First-principles data

Crystal  Space group  Case  Theory  Result
TaNbC2  Pmma  on the lattice of TaNbN2  PBE  electronic density of states near the Fermi level (within about 0.2 eV) 0.488 states/eV per atom
WRuSi  P-62m  -  PET-OMat-S (machine-learned potential)  E_form -0.24 eV/atom
GeSi2C2Sn  Cm, No. 8  -0.75% biaxial strain in the (100) plane  LDA  electronic density of states near the Fermi level (within about 0.2 eV) 0.099 states/eV per atom; total energy per atom referenced to zero strain 1.560 meV atom⁻¹; direction-averaged in-plane stress σip (positive for tension) -2.300 GPa
alpha-NaS  -  +3% uniaxial strain along [11-20]  PBEsol  conduction-band effective mass 0.35 m₀
W2IrPt  Pmm2, No. 25  -2.25% biaxial strain in the (100) plane  PBEsol  electronic density of states near the Fermi level (within about 0.2 eV) 0.506 states/eV per atom; ⟨vF⟩ 4.997 10⁵ m/s; total energy per atom referenced to zero strain 34.67 meV atom⁻¹; direction-averaged in-plane stress σip (positive for tension) -17.08 GPa
CuPt-ordered Ga2AsSb  R3m  -0.5% uniaxial strain along [0001]  PBEsol  average strain perpendicular to the loading direction 0.106 %
orthorhombic ZnSiN2  -  +1% biaxial strain in the (001) plane, other dimensions held  r2SCAN  mean nearest-neighbor separation 1.824 Å; shortest bond length from Si to its first coordination sphere 1.743 Å; longest Si–X distance (X = first-shell neighbor) 1.762 Å
InBNSb  P3m1, No. 156  -  r2SCAN  elastic stiffness c33 235.6 GPa; elastic stiffness c44 31.60 GPa; Poisson's ratio (Voigt–Reuss–Hill average) 0.281; longitudinal wave speed cL in a polycrystal 5.117 km s⁻¹; polycrystalline transverse sound velocity 2.825 km s⁻¹; Debye temperature from elastic constants 361.7 K